First-principles data

With r2SCAN, we obtain for a neutral interstitial H atom in AgCuSnTe3 [P21/m, monoclinic] (24-atom host supercell) a maximum change in position of a host atom of 0.403 Å.
With r2SCAN, we obtain for the neutral Ga self-interstitial in ordered In0.75Ga0.25P0.5As0.5 [Fmm2, orthorhombic] (32-atom host supercell) a maximum change in position of a host atom of 0.103 Å.
Calculations on a neutral La vacancy defect (next to 2 Ir) in La5IrGa2 [Pbam, orthorhombic] (32-atom host supercell) with r2SCAN yield a maximum change in position of a host atom of 0.681 Å.
With r2SCAN, we obtain for the neutral Si self-interstitial in Y3NiIn3Si2 [P31m, trigonal] (27-atom host supercell) a maximum change in position of a host atom of 0.612 Å.
With r2SCAN, we obtain for the neutral Nb self-interstitial in NbAgIn2 [P4/mmm, tetragonal] (32-atom host supercell) a maximum change in position of a host atom of 3.146 Å.
Calculations on a neutral In interstitial in InAl4As4Sb [R3m] (40-atom cell) with r2SCAN yield a maximum change in position of a host atom of 2.511 Å.
Calculations on a neutral P interstitial in Ga6P2As3Sb [Pmm2] (24-atom cell) with r2SCAN (remark: doubtful: a label or description may not fit the structure that was computed) yield a maximum change in position of a host atom of 1.624 Å.
With r2SCAN, we obtain for the neutral Sr self-interstitial in SrCaSn [P31m, trigonal] (27-atom host supercell) a maximum change in position of a host atom of 2.294 Å.
With r2SCAN, we obtain for a neutral In interstitial in La3Pt2NiIn3 [P31m] (27-atom cell) a maximum change in position of a host atom of 1.131 Å.
With r2SCAN, we obtain for a neutral Nb interstitial in Ti2TaNbC3 [R3m] (28-atom cell) a maximum change in position of a host atom of 2.013 Å.
With r2SCAN, we obtain for a neutral Ag interstitial in Sr2Ag4In3Al [P-4m2] (30-atom cell) (remark: doubtful: the result may have an error that comes from the set-up or the analysis) a maximum change in position of a host atom of 2.290 Å.
With r2SCAN, we obtain for a neutral interstitial H atom in MgCdZn4Te6 [P1, triclinic] (36-atom host supercell) a maximum change in position of a host atom of 0.574 Å.
Calculations on a neutral interstitial B atom in CaLa2Si2 [P4/mbm, tetragonal] (30-atom host supercell) with r2SCAN yield a maximum change in position of a host atom of 0.355 Å.
With r2SCAN, we obtain for the neutral N self-interstitial in La3Ni2N3P2 [I4/mmm, tetragonal] (50-atom host supercell) a maximum change in position of a host atom of 0.648 Å.
With r2SCAN, we obtain for a neutral interstitial Ar atom in Zr3S [P1, triclinic] (32-atom host supercell) a maximum change in position of a host atom of 2.245 Å.
With r2SCAN, we obtain for the neutral O self-interstitial in Ba3FeSn2O9 [P-3m1, trigonal] (30-atom host supercell) a maximum change in position of a host atom of 0.651 Å.